Relaxed structures from a DFT study of O on Si's site at the extrinsic stacking fault on (111) in Si (Fd-3m)

They can include metastable forms, forms that only their symmetry keeps from distorting, and reference structures, such as a clean host or a free molecule. Many lattices were held, and may come from another functional. Learned potentials proposed many of the starting structures, and made any amorphous part.

A periodic cell with the fault and a point defect at one site (1 O and 239 Si atoms), relaxed in r2SCAN:
240
Lattice="11.54 -6.6626 0 0 13.3252 0 0 0 31.4439" pbc="T T T"
Si 5.769 -3.332 2.333
Si 9.616 -3.331 2.334
Si 0 0 2.332
Si 3.846 -0.001 2.335
Si 7.692 0 2.332
Si 1.922 3.332 2.335
Si 5.77 3.332 2.335
Si 9.617 3.331 2.334
Si -0.001 6.663 2.333
Si 3.846 6.662 2.332
Si 7.693 6.663 2.334
Si 1.923 9.993 2.334
Si 7.693 -4.442 3.12
Si 11.539 -4.442 3.119
Si 5.77 -1.112 3.119
Si 9.615 -1.11 3.118
Si 3.846 2.221 3.119
Si 7.694 2.221 3.119
Si 1.922 5.553 3.119
Si 5.77 5.553 3.119
Si 9.618 5.553 3.118
Si 0 8.883 3.12
Si 3.846 8.882 3.118
Si 1.922 12.214 3.119
Si 7.693 -4.442 5.476
Si 11.538 -4.442 5.475
Si 5.77 -1.112 5.475
Si 9.614 -1.11 5.474
Si 3.846 2.221 5.474
Si 7.694 2.221 5.475
Si 1.922 5.553 5.475
Si 5.771 5.553 5.475
Si 9.618 5.553 5.474
Si -0.001 8.883 5.476
Si 3.846 8.881 5.474
Si 1.922 12.213 5.475
Si 7.694 -2.222 6.262
Si 11.537 -2.22 6.258
Si 1.922 1.109 6.257
Si 5.771 1.109 6.257
Si 9.618 1.11 6.263
Si 3.846 4.443 6.257
Si 7.695 4.443 6.258
Si 11.539 4.44 6.263
Si 1.923 7.774 6.263
Si 5.77 7.774 6.263
Si 9.615 7.772 6.263
Si 3.846 11.101 6.258
Si 3.846 -2.222 8.613
Si 7.696 -2.223 8.62
Si 1.923 1.11 8.611
Si 5.77 1.11 8.611
Si 9.619 1.108 8.62
Si -0.001 4.441 8.613
Si 3.846 4.441 8.611
Si 7.694 4.441 8.613
Si 11.537 4.439 8.62
Si 1.923 7.775 8.62
Si 5.77 7.775 8.62
Si 9.614 7.771 8.62
Si 5.769 -3.328 9.405
Si 9.62 -3.334 9.406
Si 0 -0.001 9.398
Si 3.847 0 9.391
Si 7.693 -0.001 9.397
Si 1.923 3.331 9.391
Si 5.77 3.33 9.391
Si 9.613 3.329 9.405
Si 0.003 6.659 9.405
Si 3.847 6.662 9.397
Si 7.69 6.659 9.405
Si 1.924 9.998 9.405
Si 3.847 0.036 11.742
Si 1.954 3.313 11.741
Si 5.739 3.312 11.742
Si 5.769 -3.323 11.763
Si 9.625 -3.336 11.763
Si 0.004 0.001 11.751
Si 7.69 0.001 11.751
Si 9.608 3.326 11.763
Si 0.008 6.657 11.763
Si 3.847 6.657 11.751
Si 7.686 6.656 11.763
Si 1.924 10.003 11.763
Si 7.694 -4.443 12.541
Si 1.938 -1.091 12.535
Si 5.756 -1.091 12.535
Si 9.616 -1.111 12.537
Si 0.025 2.222 12.535
Si 7.669 2.222 12.535
Si 1.934 5.529 12.535
Si 5.76 5.529 12.535
Si 9.618 5.552 12.538
Si 0.001 8.883 12.541
Si 3.847 8.881 12.537
Si 3.846 2.221 12.573
Si 7.694 -4.442 14.913
Si 9.638 -1.122 14.91
Si 1.973 -0.983 14.907
Si 5.723 -0.984 14.907
Si 0.136 2.198 14.906
Si 7.561 2.198 14.906
Si 2.011 5.446 14.906
Si 5.686 5.445 14.907
Si 9.599 5.54 14.91
Si 0.002 8.882 14.913
Si 3.848 8.905 14.91
O 3.85 2.218 15.648
Si 9.692 -3.354 15.69
Si 5.754 -3.257 15.691
Si 7.708 -0.009 15.701
Si 3.848 0.306 15.72
Si 2.191 3.176 15.718
Si 5.507 3.176 15.719
Si 9.545 3.308 15.69
Si 0.058 6.609 15.691
Si 7.638 6.609 15.691
Si 3.848 6.677 15.701
Si 11.528 6.654 15.701
Si 1.943 10.068 15.69
Si 5.772 -3.32 18.04
Si 9.629 -3.338 18.04
Si 9.608 3.324 18.04
Si 0.013 6.656 18.04
Si 7.685 6.657 18.04
Si 1.925 10.005 18.04
Si 0.003 0 18.053
Si 3.848 0.032 18.06
Si 7.694 0 18.053
Si 1.954 3.314 18.058
Si 5.743 3.314 18.059
Si 3.848 6.66 18.053
Si 3.848 -2.207 18.819
Si 7.702 -2.222 18.831
Si 9.623 1.104 18.831
Si 0.015 4.433 18.818
Si 7.682 4.434 18.818
Si 11.534 4.44 18.831
Si 1.928 7.779 18.831
Si 5.769 7.78 18.831
Si 9.614 7.767 18.831
Si 1.921 1.108 18.87
Si 5.775 1.108 18.871
Si 3.848 4.445 18.87
Si 3.848 -2.211 21.2
Si 7.699 -2.222 21.207
Si 1.922 1.109 21.236
Si 5.774 1.109 21.236
Si 9.622 1.108 21.207
Si 0.009 4.437 21.2
Si 3.848 4.445 21.236
Si 7.686 4.437 21.2
Si 11.537 4.44 21.207
Si 1.925 7.778 21.207
Si 5.771 7.778 21.207
Si 9.614 7.77 21.207
Si 5.77 -3.326 21.994
Si 9.623 -3.333 21.993
Si 3.848 -0.001 22.013
Si 7.702 -0.004 22.004
Si 1.924 3.332 22.013
Si 5.772 3.332 22.013
Si 9.614 3.33 21.993
Si 0.005 6.659 21.993
Si 3.848 6.671 22.004
Si 7.691 6.66 21.994
Si 11.535 6.659 22.005
Si 1.926 9.999 21.994
Si 5.77 -3.329 24.35
Si 9.619 -3.331 24.35
Si 9.615 3.331 24.35
Si 0.002 6.661 24.35
Si 7.692 6.661 24.35
Si 1.924 9.996 24.35
Si 3.847 -0.001 24.363
Si 7.698 -0.002 24.357
Si 1.922 3.333 24.364
Si 5.772 3.333 24.364
Si 3.847 6.668 24.357
Si 11.537 6.661 24.358
Si 7.694 -4.441 25.132
Si 11.539 -4.443 25.142
Si 1.922 -1.111 25.142
Si 5.773 -1.11 25.142
Si 9.621 -1.112 25.14
Si 3.847 2.221 25.143
Si 7.696 2.22 25.142
Si 1.925 5.555 25.142
Si 5.77 5.555 25.142
Si 9.614 5.551 25.14
Si 0 8.884 25.132
Si 3.847 8.888 25.14
Si 7.693 -4.441 27.49
Si 11.539 -4.442 27.497
Si 1.922 -1.111 27.497
Si 5.771 -1.111 27.497
Si 9.618 -1.111 27.496
Si 3.846 2.221 27.498
Si 7.694 2.221 27.497
Si 1.923 5.554 27.497
Si 5.77 5.554 27.497
Si 9.615 5.552 27.496
Si 0 8.884 27.49
Si 3.846 8.886 27.495
Si 9.615 -5.552 28.28
Si 3.847 -2.22 28.282
Si 7.694 -2.221 28.28
Si 1.923 1.111 28.282
Si 5.77 1.111 28.282
Si 9.618 1.11 28.28
Si 0.001 4.442 28.282
Si 3.846 4.443 28.282
Si 7.692 4.442 28.282
Si 11.539 4.441 28.28
Si 1.923 7.775 28.28
Si 5.77 7.775 28.28
Si 9.615 -5.552 30.636
Si 3.846 -2.221 30.637
Si 7.693 -2.221 30.636
Si 1.923 1.111 30.637
Si 5.769 1.111 30.637
Si 9.617 1.111 30.636
Si 0 4.442 30.638
Si 3.846 4.442 30.637
Si 7.693 4.442 30.638
Si 1.923 7.774 30.636
Si 5.77 7.774 30.636
Si -0.001 11.104 30.636
Si 5.77 -3.331 31.422
Si 9.616 -3.331 31.422
Si -0.001 0 31.42
Si 3.846 0 31.423
Si 7.693 0 31.421
Si 1.923 3.332 31.423
Si 5.77 3.332 31.423
Si 9.616 3.331 31.422
Si 0 6.663 31.422
Si 3.846 6.663 31.421
Si 7.693 6.663 31.422
Si 1.923 9.994 31.422

A periodic cell with the fault and a point defect at one site (1 O and 239 Si atoms), relaxed in r2SCAN:
240
Lattice="11.54 -6.6626 0 0 13.3252 0 0 0 31.4439" pbc="T T T"
Si 5.771 -3.332 2.347
Si 9.62 -3.335 2.349
Si 3.849 -0.001 2.347
Si 1.925 3.33 2.348
Si 5.771 3.329 2.348
Si 9.617 3.329 2.346
Si 0.003 6.66 2.35
Si 7.692 6.659 2.348
Si 1.925 9.996 2.348
Si 7.7 -0.005 2.354
Si 3.847 6.663 2.353
Si -0.001 13.324 2.353
Si 1.927 -1.109 3.139
Si 5.773 -1.112 3.136
Si 9.627 -1.118 3.146
Si 0.004 2.22 3.141
Si 3.849 2.219 3.136
Si 7.696 2.218 3.136
Si 1.926 5.548 3.141
Si 5.77 5.548 3.139
Si 9.615 5.548 3.139
Si 0.003 8.883 3.132
Si 3.848 8.886 3.139
Si 7.695 8.881 3.132
Si 1.932 -1.109 5.498
Si 5.778 -1.115 5.494
Si 9.639 -1.125 5.509
Si 0.011 2.216 5.501
Si 3.853 2.216 5.494
Si 7.701 2.213 5.494
Si 1.932 5.544 5.501
Si 5.772 5.542 5.499
Si 9.616 5.544 5.499
Si 0.007 8.88 5.488
Si 3.852 8.886 5.499
Si 7.699 8.877 5.488
Si 3.855 -2.215 6.293
Si 7.704 -2.229 6.275
Si 1.935 1.111 6.295
Si 5.776 1.106 6.28
Si 9.628 1.102 6.275
Si 0.027 4.425 6.318
Si 3.852 4.431 6.295
Si 7.692 4.43 6.293
Si 1.93 7.769 6.277
Si 5.775 7.766 6.275
Si 9.623 7.768 6.277
Si 0.008 11.101 6.275
Si 7.711 -2.233 8.628
Si 5.782 1.102 8.638
Si 9.635 1.099 8.628
Si 1.933 7.767 8.631
Si 5.777 7.763 8.629
Si 9.625 7.766 8.631
Si 0.012 11.102 8.629
Si 3.86 -2.212 8.657
Si 1.941 1.11 8.659
Si 0.047 4.413 8.692
Si 3.855 4.425 8.659
Si 7.692 4.424 8.657
Si 9.634 -3.342 9.425
Si 0.009 -0.003 9.418
Si 7.711 -0.011 9.404
Si 9.633 3.321 9.41
Si 0.017 6.651 9.425
Si 3.853 6.655 9.418
Si 7.701 6.653 9.416
Si 1.934 9.99 9.416
Si 5.785 9.984 9.41
Si 3.864 0.017 9.457
Si 1.982 3.297 9.533
Si 5.763 3.306 9.457
Si 9.642 -3.341 11.776
Si 0.008 0.005 11.768
Si 3.878 -0.008 11.832
Si 7.716 -0.014 11.751
Si 5.792 3.307 11.832
Si 9.652 3.322 11.758
Si 0.021 6.644 11.775
Si 3.846 6.652 11.768
Si 7.708 6.652 11.766
Si 1.939 9.986 11.766
Si 5.795 9.967 11.758
Si 2.027 3.27 11.944
Si 1.928 -1.114 12.544
Si 5.808 -1.143 12.54
Si 7.74 2.204 12.541
Si 5.775 5.55 12.544
Si 9.63 5.542 12.55
Si 9.632 -1.12 12.555
Si 0.019 2.215 12.591
Si 1.937 5.537 12.59
Si 0.023 8.871 12.556
Si 3.862 8.876 12.55
Si 7.714 8.869 12.555
Si 3.985 2.141 12.841
O 4.476 1.853 14.632
Si 5.784 -1.091 14.903
Si 9.628 -1.117 14.927
Si 1.966 -0.977 14.9
Si 7.682 2.2 14.903
Si 11.536 2.27 14.922
Si 5.675 5.447 14.9
Si 9.598 5.565 14.92
Si 3.827 8.893 14.92
Si 7.648 8.861 14.922
Si 11.538 -4.411 14.955
Si 1.896 5.539 14.955
Si 3.944 0.24 15.541
Si 5.607 3.127 15.541
Si 11.524 -6.633 15.706
Si 5.739 -3.314 15.704
Si 9.585 -3.347 15.712
Si 7.71 -0.009 15.702
Si 11.538 0.034 15.712
Si 1.952 3.317 15.692
Si 9.586 3.351 15.703
Si 7.624 6.608 15.695
Si 3.813 6.662 15.706
Si 1.937 10.079 15.695
Si 3.832 0.113 17.941
Si 5.665 3.288 17.941
Si 5.738 -3.306 18.048
Si 9.579 3.347 18.048
Si 1.866 3.365 18.022
Si 7.654 6.668 18.041
Si 1.9 10.026 18.041
Si 11.523 -6.647 18.052
Si 9.584 -3.322 18.058
Si 7.678 0.01 18.052
Si 11.517 0.024 18.058
Si 3.825 6.669 18.052
Si 7.665 -2.208 18.843
Si 11.501 -2.198 18.846
Si 3.817 -2.142 18.764
Si 5.751 1.121 18.838
Si 9.592 1.129 18.843
Si 1.901 1.153 18.82
Si 3.799 4.44 18.82
Si 7.611 4.428 18.764
Si 11.507 4.46 18.837
Si 1.907 7.797 18.832
Si 5.738 7.793 18.837
Si 9.588 7.776 18.832
Si 3.824 -2.178 21.164
Si 7.671 -2.208 21.215
Si 11.511 -2.204 21.217
Si 1.906 1.127 21.198
Si 5.747 1.125 21.211
Si 9.595 1.124 21.215
Si 3.824 4.449 21.198
Si 7.645 4.442 21.164
Si 11.513 4.454 21.209
Si 1.905 7.792 21.207
Si 5.746 7.791 21.208
Si 9.592 7.78 21.207
Si 11.522 -6.648 21.992
Si 5.736 -3.308 21.983
Si 9.593 -3.323 22.003
Si 3.824 0.02 22
Si 7.672 0.014 22.001
Si 11.522 0.018 22.003
Si 1.899 3.346 21.995
Si 5.742 3.342 22
Si 9.58 3.35 21.983
Si 3.826 6.672 21.993
Si 7.666 6.663 21.981
Si 1.911 10.018 21.981
Si 11.525 -6.651 24.35
Si 5.746 -3.317 24.343
Si 9.593 3.346 24.344
Si 7.674 6.666 24.342
Si 1.912 10.01 24.342
Si 9.598 -3.324 24.356
Si 3.83 0.012 24.356
Si 7.676 0.01 24.356
Si 11.525 0.013 24.356
Si 1.906 3.342 24.353
Si 5.752 3.34 24.356
Si 3.83 6.671 24.35
Si 11.524 -4.432 25.141
Si 1.908 -1.099 25.14
Si 5.754 -1.1 25.142
Si 9.602 -1.101 25.14
Si 3.83 2.231 25.143
Si 7.677 2.231 25.142
Si 11.524 2.238 25.129
Si 1.908 5.562 25.142
Si 5.753 5.561 25.14
Si 9.601 5.564 25.136
Si 3.83 8.893 25.137
Si 7.671 8.89 25.129
Si 11.53 -4.436 27.499
Si 1.913 -1.104 27.499
Si 5.76 -1.105 27.499
Si 9.607 -1.105 27.498
Si 3.837 2.227 27.502
Si 7.684 2.227 27.5
Si 11.53 2.231 27.492
Si 1.914 5.559 27.5
Si 5.76 5.558 27.498
Si 9.606 5.559 27.496
Si 3.836 8.89 27.496
Si 7.679 8.888 27.491
Si 9.605 -5.546 28.284
Si 3.837 -2.215 28.286
Si 7.684 -2.217 28.285
Si 11.531 -2.215 28.287
Si 1.914 1.116 28.289
Si 5.762 1.115 28.289
Si 9.609 1.117 28.285
Si 3.838 4.448 28.289
Si 7.685 4.448 28.286
Si 11.53 4.449 28.286
Si 1.913 7.781 28.284
Si 5.759 7.778 28.286
Si 9.611 -5.55 30.644
Si 3.842 -2.218 30.644
Si 7.69 -2.22 30.644
Si 11.536 -2.219 30.645
Si 1.918 1.113 30.648
Si 5.768 1.111 30.648
Si 9.614 1.113 30.645
Si 3.843 4.445 30.648
Si 7.689 4.444 30.644
Si 11.535 4.446 30.645
Si 1.918 7.777 30.645
Si 5.764 7.775 30.646
Si 11.535 -6.66 31.436
Si 5.766 -3.329 31.432
Si 9.614 -3.33 31.434
Si 3.844 0.002 31.433
Si 7.694 0 31.437
Si 11.538 0.001 31.435
Si 1.92 3.334 31.434
Si 5.767 3.333 31.434
Si 9.613 3.333 31.432
Si 3.842 6.666 31.437
Si 7.688 6.664 31.433
Si 1.919 9.998 31.433

A periodic cell with the fault and a point defect at one site (1 O and 239 Si atoms), relaxed in r2SCAN:
240
Lattice="11.54 -6.6626 0 0 13.3252 0 0 0 31.4439" pbc="T T T"
Si 9.617 -3.349 2.344
Si 3.847 -0.017 2.346
Si 7.699 -0.02 2.349
Si 1.923 3.312 2.342
Si 5.771 3.312 2.342
Si 9.617 3.314 2.343
Si 0.003 6.644 2.347
Si 3.847 6.639 2.342
Si 7.691 6.644 2.346
Si 11.534 6.643 2.349
Si 1.924 9.977 2.342
Si 5.77 9.977 2.342
Si 5.773 -1.128 3.132
Si 9.624 -1.133 3.141
Si -0.001 2.202 3.131
Si 3.847 2.203 3.13
Si 7.695 2.202 3.131
Si 1.925 5.529 3.134
Si 5.77 5.529 3.134
Si 9.61 5.53 3.141
Si 0.001 8.865 3.129
Si 3.847 8.86 3.12
Si 7.693 8.865 3.129
Si 1.922 12.197 3.131
Si 11.538 -4.472 5.488
Si 5.773 -1.139 5.489
Si 9.63 -1.146 5.502
Si 3.847 2.193 5.488
Si 7.695 2.191 5.488
Si 1.926 5.515 5.493
Si 5.768 5.515 5.493
Si 9.604 5.517 5.502
Si 3.847 8.844 5.473
Si 0.001 8.855 5.485
Si 7.692 8.855 5.485
Si 1.921 12.186 5.489
Si 7.698 -2.251 6.275
Si 1.922 1.084 6.273
Si 5.772 1.085 6.273
Si 9.621 1.08 6.273
Si 0.015 4.4 6.302
Si 3.847 4.406 6.29
Si 7.679 4.4 6.302
Si 11.536 4.412 6.275
Si 1.924 7.737 6.266
Si 5.77 7.738 6.266
Si 9.613 7.743 6.273
Si 3.847 11.062 6.252
Si 7.702 -2.257 8.631
Si 1.923 1.073 8.629
Si 5.769 1.074 8.629
Si 9.624 1.071 8.628
Si 11.531 4.405 8.63
Si 1.923 7.725 8.621
Si 5.77 7.726 8.621
Si 9.609 7.734 8.628
Si 3.846 11.038 8.6
Si 0.029 4.381 8.671
Si 3.846 4.395 8.654
Si 7.664 4.381 8.671
Si 9.623 -3.373 9.423
Si 3.846 -0.068 9.353
Si 7.699 -0.032 9.407
Si 9.61 3.289 9.423
Si 0.005 6.615 9.417
Si 3.847 6.623 9.417
Si 7.688 6.615 9.417
Si 11.535 6.63 9.407
Si 1.916 9.945 9.397
Si 5.777 9.945 9.397
Si 1.962 3.267 9.495
Si 5.731 3.267 9.496
Si 3.846 -0.133 11.682
Si 1.909 9.93 11.746
Si 5.783 9.93 11.746
Si 9.622 -3.371 11.777
Si 7.7 -0.028 11.757
Si 9.61 3.291 11.777
Si 0.009 6.607 11.769
Si 3.846 6.621 11.771
Si 7.683 6.607 11.769
Si 11.532 6.635 11.757
Si 1.988 3.236 11.888
Si 5.704 3.235 11.889
Si 5.792 -1.178 12.508
Si 3.846 8.85 12.543
Si 1.9 12.147 12.508
Si 9.616 -1.143 12.551
Si 0.008 2.188 12.58
Si 7.685 2.188 12.58
Si 11.531 2.169 12.551
Si 1.936 5.502 12.574
Si 5.757 5.502 12.574
Si 9.616 5.519 12.55
Si 7.702 8.832 12.551
Si 3.845 1.944 12.728
O 3.845 1.401 14.33
Si 7.737 -4.416 14.919
Si 5.796 -1.112 14.873
Si 9.622 -1.078 14.921
Si 11.497 2.243 14.919
Si 0.141 2.27 14.947
Si 7.554 2.269 14.947
Si 1.944 5.609 14.938
Si 5.751 5.609 14.938
Si 9.611 5.585 14.921
Si 3.848 8.932 14.914
Si 1.897 12.21 14.874
Si 3.846 0.087 15.394
Si 5.795 -3.306 15.698
Si 9.687 -3.299 15.708
Si 0.013 0.037 15.697
Si 7.681 0.037 15.698
Si 11.537 0.034 15.718
Si 9.547 3.364 15.708
Si 3.848 6.74 15.721
Si 7.697 6.698 15.717
Si 1.902 10.016 15.698
Si 2.102 3.433 15.753
Si 5.596 3.434 15.755
Si 3.847 0.158 17.847
Si 5.769 -3.273 18.042
Si 0.009 0.043 18.047
Si 7.685 0.043 18.047
Si 1.926 10.052 18.042
Si 9.629 -3.284 18.055
Si 1.938 3.403 18.076
Si 5.756 3.403 18.077
Si 9.605 3.378 18.055
Si 0.002 6.72 18.064
Si 3.847 6.714 18.07
Si 7.693 6.72 18.064
Si 3.847 -2.089 18.731
Si 9.626 -5.505 18.841
Si 7.696 -2.175 18.836
Si 1.937 1.169 18.808
Si 5.756 1.169 18.808
Si 9.607 1.157 18.841
Si 11.537 4.487 18.835
Si 1.929 7.834 18.849
Si 5.765 7.834 18.849
Si -0.001 4.502 18.851
Si 3.846 4.505 18.892
Si 7.694 4.502 18.851
Si 3.847 -2.15 21.141
Si 9.622 -5.516 21.215
Si 7.697 -2.185 21.209
Si 1.934 1.148 21.19
Si 5.76 1.148 21.191
Si 9.613 1.147 21.215
Si 0.002 4.483 21.224
Si 7.692 4.482 21.224
Si 11.538 4.478 21.209
Si 1.924 7.818 21.221
Si 5.77 7.818 21.22
Si 3.847 4.489 21.251
Si 5.757 -3.278 21.978
Si 9.618 -3.296 22.005
Si 0.009 0.038 21.993
Si 3.847 0.041 21.995
Si 7.685 0.038 21.993
Si 1.923 3.363 22.007
Si 5.772 3.363 22.007
Si 9.616 3.367 22.005
Si 0 6.704 22.007
Si 3.847 6.71 22.018
Si 7.695 6.704 22.007
Si 1.938 10.047 21.978
Si 5.762 -3.298 24.341
Si 1.932 10.027 24.341
Si 9.616 -3.306 24.359
Si 0.004 0.026 24.351
Si 3.847 0.025 24.352
Si 7.69 0.026 24.351
Si 1.921 3.352 24.361
Si 5.773 3.352 24.361
Si 9.618 3.356 24.359
Si 0.001 6.69 24.36
Si 3.847 6.693 24.368
Si 7.693 6.69 24.36
Si 7.686 -4.413 25.135
Si 11.538 -4.42 25.146
Si 1.925 -1.085 25.141
Si 5.769 -1.085 25.141
Si 9.615 -1.085 25.14
Si 3.847 2.242 25.144
Si 7.696 2.242 25.146
Si 1.923 5.574 25.144
Si 5.771 5.575 25.144
Si 9.619 5.578 25.14
Si 0.008 8.913 25.136
Si 3.847 8.914 25.144
Si 7.69 -4.429 27.495
Si 11.539 -4.433 27.503
Si 1.924 -1.1 27.499
Si 5.77 -1.1 27.499
Si 9.616 -1.099 27.498
Si 3.847 2.229 27.502
Si 7.696 2.23 27.502
Si 1.923 5.562 27.5
Si 5.771 5.562 27.5
Si 9.618 5.564 27.498
Si 0.004 8.897 27.495
Si 3.847 8.897 27.501
Si 9.613 -5.542 28.285
Si 3.847 -2.21 28.288
Si 7.693 -2.211 28.286
Si 1.923 1.118 28.289
Si 5.772 1.118 28.289
Si 9.621 1.12 28.285
Si 3.847 4.449 28.285
Si -0.001 4.451 28.286
Si 7.695 4.451 28.285
Si 1.925 7.782 28.286
Si 5.77 7.782 28.286
Si 0.001 11.115 28.286
Si 7.694 -2.224 30.643
Si 1.922 1.105 30.647
Si 5.772 1.104 30.647
Si 9.62 1.106 30.644
Si 0 4.438 30.643
Si 3.847 4.435 30.642
Si 7.694 4.438 30.643
Si 1.924 7.769 30.644
Si 5.77 7.769 30.644
Si 9.614 7.769 30.644
Si 0 11.101 30.643
Si 3.847 11.102 30.645
Si 9.617 -3.337 31.43
Si 3.847 -0.005 31.433
Si 7.698 -0.007 31.434
Si 1.923 3.325 31.429
Si 5.771 3.325 31.429
Si 9.617 3.326 31.43
Si 0.002 6.656 31.433
Si 3.847 6.654 31.429
Si 7.692 6.656 31.432
Si 11.537 6.656 31.434
Si 1.924 9.989 31.429
Si 5.771 9.989 31.429
